Calculated properties

Formula	Case	Method	Remark	Result
Pd_2 cluster on W(110) with a 1/2 ML (2×1) O overlayer in threefold hollows	most stable cluster geometry obtained, surface reaction not included	RPBE	the same calculation in r2SCAN+rVV10 missed its lab check	binding energy per atom against isolated adatoms (positive if bound) 0.04 eV; energy to detach one atom as an isolated adatom 0.08 eV; binding energy per atom against free atoms (positive if bound) 3.11 eV
3-atom Co cluster on Si(100)-(2×1):Cl with one Cl on each dimer atom	lowest-energy isomer located, incl. any surface reaction	r2SCAN+rVV10	this method missed its lab check; an atom lies within the surface; the lowest form lies wholly beneath the top layer; it reacts with the surface, and a lower structure may well be missing	binding energy per atom against isolated adatoms (positive if bound) 0.51 eV; binding energy per atom against free atoms (positive if bound) 3.99 eV
a 4-atom Zn cluster on TiN(111), with a full layer of NH in the places of the next N	lowest form found, unreacted with the surface	r2SCAN+rVV10	this method missed its lab check; an idealized termination	binding energy per atom against isolated adatoms (positive if bound) 0.38 eV; energy per atom relative to the bulk metal 1.09 eV; binding energy per atom against free atoms (positive if bound) 0.59 eV
Sn_3 cluster on H-terminated 4H-SiC(0001) (one H per top-layer Si atom)	most stable cluster geometry obtained, surface reaction not included	rev-vdW-DF2	the same calculation in r2SCAN+rVV10 missed its lab check	binding energy per atom against isolated adatoms (positive if bound) 1.51 eV; energy to detach one atom as an isolated adatom 2.54 eV